DFT results

CdI2-type titanium ditelluride, under uniaxial strain of +1% in the [11̄00] direction | HSE06+D3(BJ) (remark: without LO-TO splitting) | top zone-centre optical mode: 312 1/cm
MgO₅Sn₂Zn₂ (R3m) | SevenNet-l3i5 (machine-learned potential) (remark: without LO-TO splitting) | top zone-centre optical mode: 534 1/cm
Gd3GaO (Pm-3m), -3.6% uniaxial strain along [001], other dimensions held | MACE-MPA-0 (machine-learned potential) (remark: not the ground state; without LO-TO splitting) | top zone-centre optical mode: 417 1/cm
AlGaN₂ (Pmc2₁) | r²SCAN (remark: without LO-TO splitting) | top zone-centre optical mode: 735 1/cm
AlW₄ (I4/m) | MACE-MPA-0 (machine-learned potential) (remark: without LO-TO splitting) | top zone-centre optical mode: 269 1/cm
Cl₆CsK₂Rh (R3̄), under an applied pressure of 6 GPa | HSE (remark: without LO-TO splitting) | top zone-centre optical mode: 327 1/cm
Hf₂InNb₂ (I4/mmm) | GGA-PBEsol (remark: without LO-TO splitting) | top zone-centre optical mode: 229 1/cm
BrClLuScTe₂ (Pmm2), biaxial ε∥ = +1.5%, (001) plane | HSE06+D3 (remark: without LO-TO splitting) | top zone-centre optical mode: 272 1/cm
Al₃HfNi₄ (P4/mmm) | GGA-PBEsol (remark: without LO-TO splitting) | top zone-centre optical mode: 343 1/cm
C₄MoSi₃ (Cm) | MACE-MPA-0 (machine-learned potential) (remark: without LO-TO splitting) | top zone-centre optical mode: 710 1/cm
Ge₂SiSn₂ (R3m), under an applied pressure of 6 GPa | PET-OMat-S (machine-learned potential) (remark: without LO-TO splitting) | top zone-centre optical mode: 388 1/cm
InSiTe₃ (P3̄1m), biaxial ε∥ = +1.6%, (0001) plane | MACE-MPA-0+D3(BJ) (machine-learned potential) (remark: without LO-TO splitting) | top zone-centre optical mode: 488 1/cm
L21 AlCo₂Fe, under uniaxial strain of -3.6% in the [001] direction | GGA-PBEsol (remark: without LO-TO splitting) | top zone-centre optical mode: 375 1/cm
RhSn₂ (Fm3̄m) | WC (remark: without LO-TO splitting) | top zone-centre optical mode: 161 1/cm
YCuOSe (P4/nmm), at 10 GPa | r²SCAN (remark: without LO-TO splitting) | top zone-centre optical mode: 569 1/cm
HfMgPtZn (F4̄3m), under an applied pressure of 10 GPa | SevenNet-l3i5 (machine-learned potential) (remark: without LO-TO splitting) | top zone-centre optical mode: 312 1/cm